| Compound | Space group | Case | Theory | Remark | Result |
|---|---|---|---|---|---|
| AuAgCa2As2 | P-6m2, #187 | (11-20) face, slab thickness = 4.4 Å | r2SCAN+SOC | - | CBM depth below vacuum 3.38 eV |
| AlInPAs | P-4m2, #115 | neutral Al-on-P antisite defect, 32-atom simulation cell | PBEsol | - | computed widest DOS gap near the Fermi level EF 0.324 eV; computed ε(lowest unoccupied) − ε(highest occupied) 0.000 eV |
| Pb6S2SeTe3 | C2/m, #12 | - | HISS | - | computed Eg (direct) 1.171 eV |
| thorium nitride iodide | P4/nmm, #129 | sheet, 3 monolayers | rVV10 | - | CBM depth below vacuum 3.42 eV |
| GaIn3N2As2 | Cm, #8 | - | PET-OMAD-S+D3(BJ) (machine-learned potential) | - | θD^el 299.0 K |
| Pt3VTiSi5 | P3m1, #156 | Ag-on-Pt substitution (site 3 of 3), 1 in every 9 substituted | r2SCAN | - | unit-cell edge length a 3.883 angstrom; c 12.66 angstrom; doped-site bond distance d_avg, averaged over the 8 nearest neighbours 2.579 angstrom; change in average atomic volume 1.227 % |
| PdPt3Ca2Ge4 | P-4m2, #115 | neutral Pd-on-Pt antisite defect (4-fold site), 30-atom simulation cell | AM05 | - | density of states within about 0.4 eV of the Fermi energy 0.463 states/eV per atom |
| Al7GeC4O4 | Cm, #8 | dopants on nearby sites | HSE06 | - | computed widest DOS gap near the Fermi level EF 0.741 eV; computed ε(lowest unoccupied) − ε(highest occupied) 0.108 eV |
| FeCo2 | I4/mcm, #140 | - | vdW-DF-cx | - | total magnetic moment per atom 1.53 μB/atom |
| Au2Zn2In | P4/mbm | neutral In vacancy, 30-atom cell, from the pure elements | PBEsol | - | formation energy E_f 0.21 eV |
| Mg2SnGeN4 | Pc | - | PBEsol | - | atomic volume 12.8 A^3/atom |
| SnSrNa2Cl6 | R3, #146 | neutral Sr-on-Na antisite defect (site 1 of 2), vs. pure elements, 30 atoms/cell | PBEsol | - | formation energy E_f -0.55 eV |
| PdPt4Co | P4/mmm, #123 | (110) face, slab thickness = 7.7 Å | r2SCAN | - | E_vac − EF 5.34 eV |
| HfZr7S4 | P-3m1 | middle pair | LDA | doubtful: it includes the strain energy of another functional's geometry | defect–defect interaction energy (negative if attractive) -0.002 eV |
| AlPt3 | Pm-3m, #221 | Rh-on-Al substitution, 1 in every 8 substituted | PET-OMat-S (machine-learned potential) | - | energy of substitution 3.15 eV |
| Cd2Ba2Sb3 | C2/m, #12 | neutral vacant Cd site (site 2 of 2), vs. pure elements, 28 atoms/cell | rev-vdW-DF2 | doubtful: it includes the strain energy of another functional's geometry | formation energy E_f 1.29 eV |